DFT results

Pt2RhS4 [Imma] | r2SCAN meta-GGA | N_5d(EF) of Pt in states/(eV·Pt atom) 0.57 | N_4d(EF) of Rh in states/(eV·Rh atom) 0.46 | N_3p(EF) of S in states/(eV·S atom) 0.44
hexagonal HfMn6Ga2Sn4 [P6/mmm] | r2SCAN meta-GGA | N_5d(EF) of Hf in states/(eV·Hf atom) 0.71 | N_3d(EF) of Mn in states/(eV·Mn atom) 0.61 | N_4s(EF) of Ga in states/(eV·Ga atom) 0.027 | N_4p(EF) of Ga in states/(eV·Ga atom) 0.19 | N_5s(EF) of Sn in states/(eV·Sn atom) 0.028 | N_5p(EF) of Sn in states/(eV·Sn atom) 0.23